{"formula": "CuIn3As2Se2", "sg": "P-4m2", "case": "-3% uniaxial strain along [110]", "xc": "GGA-PBEsol", "remark": "doubtful", "uniaxial stress (tension positive) [GPa]": -1.017}
{"formula": "RbGaCuN2", "sg": "P-4m2", "case": "+3% uniaxial strain along [001], other dimensions held", "xc": "LDA", "remark": "doubtful", "uniaxial stress (tension positive) [GPa]": 2.669}
{"formula": "rhombohedral CaPbPt3O8", "sg": "R3m", "case": "uniaxial strain ∥ [11-20]: +3%, transverse dimensions constant", "xc": "LDA", "uniaxial stress (tension positive) [GPa]": 7.072}
{"formula": "In2GaSb2Bi", "sg": "Imm2", "case": "-3% uniaxial strain along [001]", "xc": "LDA", "uniaxial stress (tension positive) [GPa]": -1.066}